Crystal & System & Method & Remark & E$_{diss}$ at 0 K [eV] \\
\hline
gas-phase dissociation SiEt(OMe)⁺ → Si(OMe) + C2H5⁺ & - & ωB97M-V//ωB97X-D3(BJ) & not checked against measurements & 3.24 \\
reaction GaFI$_2$⁺(g) → GaFI⁺(g) + I(g) & - & ωB97M-V//ωB97X-D3(BJ) & not checked against measurements & 0.97 \\
gas-phase dissociation Sn(allyl)Me3⁺ → SnMe3⁺ + allyl & - & ωB97M-V//ωB97X-D3(BJ) & not checked against measurements & 1.05 \\
the gas-phase dissociation ZrCl2(NMe2)2⁺ → ZrCl2(NMe2) + NMe2⁺ & - & ωB97M-V//ωB97X-D3(BJ) & not checked against measurements; a ground state's spin is unsure; the ion is taken intact, though it has a lower isomer & 4.74 \\
dissociation of gaseous ZrF$_3$(OH)⁺ into ZrF$_2$(OH) and F⁺ & - & ωB97M-V//ωB97X-D3(BJ) & not checked against measurements & 12.36 \\
gas-phase dissociation Si(OMe)3(OtBu)⁺ → Si(OMe)2(OtBu)⁺ + OCH3 & - & ωB97M-V//ωB97X-D3(BJ) & not checked against measurements & 1.88 \\
gas-phase dissociation Hf(SiH3)4⁺ (rearranged) → Hf(SiH3)3⁺ (rearranged) + SiH3 & - & ωB97M-V//ωB97X-D3(BJ) & not checked against measurements & 2.34 \\
dissociation of gaseous SiH$_2$(OH$_2$)⁺ into SiH(OH$_2$) and H⁺ & - & ωB97M-V//ωB97X-D3(BJ) & not checked against measurements & 9.39 \\
gas-phase dissociation GaMeF⁻ → GaF + CH3⁻ & - & ωB97M-V//ωB97X-D3(BJ) & not checked against measurements & 2.28 \\
reaction MgCl(NH$_2$)⁺(g) → Mg(NH$_2$)⁺(g) + Cl(g) & - & ωB97M-V//ωB97X-D3(BJ) & not checked against measurements & 2.96 \\
dissociation of CHF$_2$CF$_2$⁻ into C$_2$HF$_3$⁻ and F in the gas phase & parent molecule: 1,1,2,2-tetrafluoroethyl radical & ωB97M-V//ωB97X-D3(BJ) & not checked against measurements & 4.79 \\
dissociation of PH$_2$Cl⁻ into PH$_2$⁻ and Cl in the gas phase & - & ωB97M-V//ωB97X-D3(BJ) & not checked against measurements & 2.77 \\
the gas-phase dissociation WOF4⁺ → WF4⁺ + O & - & ωB97M-V//ωB97X-D3(BJ) & not checked against measurements & 3.10 \\
gas-phase dissociation GeMe2(NMe2)⁺ → GeMe(NMe2)⁺ + CH3 & - & ωB97M-V//ωB97X-D3(BJ) & not checked against measurements & 3.60 \\
the gas-phase dissociation AlHFCl⁻ → AlFCl⁻ + H & - & ωB97M-V//ωB97X-D3(BJ) & not checked against measurements & 1.99 \\
breakup of the free negative ion Mg(O$_2$CH)⁻ into separated Mg and O$_2$CH⁻ fragments & - & ωB97M-V//ωB97X-D3(BJ) & not checked against measurements & 1.13 \\
gas-phase reaction B(NH$_2$)$_2$⁻ → B(NH$_2$) + NH$_2$⁻ & - & ωB97M-V//ωB97X-D3(BJ) & not checked against measurements & 3.20 \\
the gas-phase dissociation Si(OH)(OtBu)2⁺ → Si(OtBu)2⁺ + OH & - & ωB97M-V//ωB97X-D3(BJ) & not checked against measurements & 5.64 \\
the gas-phase dissociation SnMeF⁻ → SnMe + F⁻ & - & ωB97M-V//ωB97X-D3(BJ) & not checked against measurements & 2.63 \\
the gas-phase dissociation ZnCl(StBu)⁻ → ZnCl + StBu⁻ & - & ωB97M-V//ωB97X-D3(BJ) & not checked against measurements & 2.19 \\
gas-phase dissociation InMe2Ph⁻ → InMePh⁻ + CH3 & - & ωB97M-V//ωB97X-D3(BJ) & not checked against measurements & 1.68 \\
the gas-phase dissociation YCl3(OH2)⁺ → YCl2(OH2)⁺ + Cl & - & ωB97M-V//ωB97X-D3(BJ) & not checked against measurements & 1.24 \\
Cl⁻ + HfCl$_2$(OAc) dissociation channel of isolated HfCl$_3$(OAc)⁻ & - & ωB97M-V//ωB97X-D3(BJ) & not checked against measurements & 2.49 \\
dissociation of gas-phase RuCl2(CO)⁺ into RuCl(CO)⁺ and Cl & - & ωB97M-V//ωB97X-D3(BJ) & not checked against measurements; a ground state's spin is unsure & 2.58 \\